Calculated properties

* In2SbAlN4 (I-4): PBEsol (remark: without LO-TO splitting) highest-frequency Γ mode without LO–TO splitting 609 cm-1
* cubic CuCo₄AlSe₈ (#216), -1% strain applied along the [111] axis: MACE-MPA-0 (machine-learned potential) cell volume per atom 18.4 A^3/atom
* cuprite cuprous oxide, at a pressure of 4 GPa: HSE06 computed bandgap 2.14 eV; vs measured: Cu2O (cuprite, Pn-3m) at ambient pressure: band gap = 2.17 eV
* tetragonal Si₃C₂Ge (#119): PET-MAD-S 1.6 (machine-learned potential) stiffness matrix element C44 134.2 GPa